ordered Sn0.25Ge0.3125Si0.4375 (Cm, no. 8) by HSE12 => density of states within about 0.4 eV of the Fermi level 0.013 states/eV per atom
Ba2Cu2HfS5 (C2/m), (010) surface, 7.8 Å film by HSE => ionization potential 4.8 eV
Pd2Se3, neutral Se-on-Pd antisite in a sheet, 20-atom cell, Pd-rich by LDA (remark: doubtful: it includes the strain energy of another functional's geometry) => formation energy 1.7 eV
Pt3Mo7W2 (Pm, no. 6), Ta_W defect (site 2 of 2), 1 in 4 by HSE => density of states within about 0.4 eV of the Fermi level 0.651 states/eV per atom
ordered CaS0.8Se0.2 (C2/m, no. 12) by PBEsol+D3 (remark: doubtful: it includes the strain energy of another functional's geometry) => formation energy -2.4 eV per atom
NiCuK2F6 (I4/mmm, no. 139), Pb_Cu defect, 1 in 4 by r²SCAN (remark: doubtful) => net spin moment of the cell 9 μB, largest spin moment on one atom 1.740 μB
MgCdSSe (Pm) by r²SCAN => calculated widest gap near the Fermi level 2.066 eV, calculated gap between filled and empty levels 2.066 eV
BaZnOS (barium zinc oxysulfide) (Pca2_1, no. 29), (100) slab, 15.6 Å film by HSE => mean distance to the nearest neighbour 2.205 Å, distance between the film's outermost nuclei 13.24 Å, shortest distance between two atoms 1.871 Å
Ga7N4P3 (Cm, no. 8), As_N defect (site 2 of 4), 1 in 12 by HSE12s => calculated gap between filled and empty levels 0.000 eV
TaTiZrGe2 (Cmmm, no. 65) by BEEF-vdW => formation energy -0.6 eV per atom
MnRb2Br4 (I4/mmm, no. 139), Cs_Rb defect, 1 in 8 by vdW-DF-C09 (remark: doubtful: it includes the strain energy of another functional's geometry) => substitution energy -0.2 eV
ordered Ba0.25Sr0.75TaIr (I4mm, no. 107) by r²SCAN-L => density of states within about 0.4 eV of the Fermi level 0.778 states/eV per atom
RbF2 (I4/mmm, no. 139) by LDA (remark: doubtful: the average over energy may be far from the value at the Fermi level itself, and can even change the other way) => density of states within about 0.4 eV of the Fermi level 0.755 states/eV per atom
MgPb2SSe2 (Imm2), (010) surface, 11.8 Å film by WC => calculated smallest direct gap 1.147 eV
CuPt4 (I4/m, no. 87) by LDA (remark: doubtful: it includes the strain energy of another functional's geometry) => formation energy -0.1 eV per atom
Si6CGe5 (C222, no. 21), neutral V_Si defect (next to 4 Ge), 24-atom cell, from the pure elements by MACE-MPA-0 (machine-learned potential) => formation energy 1.5 eV
TiSbTe (Immm) by PET-MAD-S 1.6 (machine-learned potential) => shear modulus (Hill average) 40.73 GPa, Young's modulus (Hill average) 103.0 GPa, Poisson's ratio (Hill average) 0.264, longitudinal speed of sound in a polycrystal 4.264 km/s, transverse speed of sound in a polycrystal 2.414 km/s, elastic Debye temperature 278.9 K
NiSi (nickel monosilicide) (Pmmn, no. 59), C_Si defect, 1 in 16 by r²SCAN+SOC => density of states within about 0.4 eV of the Fermi level 0.266 states/eV per atom
CSiO4 (P2_1, no. 4), neutral V_O defect (site 3 of 4), 24-atom cell by PBEsol+D3(BJ) => calculated widest gap near the Fermi level 5.398 eV, calculated gap between filled and empty levels 5.398 eV
Ni2TaTe2 (Pnma, no. 62), 2D sheet, 1 layer by r²SCAN+D3(BJ) => mean distance to the nearest neighbour 2.502 Å, height between the outermost atoms 5.440 Å, lattice constant a 3.530 Å, lattice constant b 6.422 Å
Co2MnMo (P4/mmm, no. 123), Zn_Mn defect, 1 in 8 by GGA-PBEsol => density of states within about 0.4 eV of the Fermi level 0.898 states/eV per atom, spin polarisation near the Fermi level -2.47 %, net spin moment of the cell 6.342 μB, largest spin moment on one atom 1.349 μB
NiPo (P63/mmc) by LDA => volume 20 Å³ per atom
Ga5Rh3 (P-1, no. 2), Pb_Ga defect (site 3 of 5), 1 in 20 by mBEEF => density of states within about 0.4 eV of the Fermi level 0.308 states/eV per atom
MoV3 (Fm-3m, no. 225) by HSE (remark: doubtful: it includes the strain energy of another functional's geometry) => formation energy -0.1 eV per atom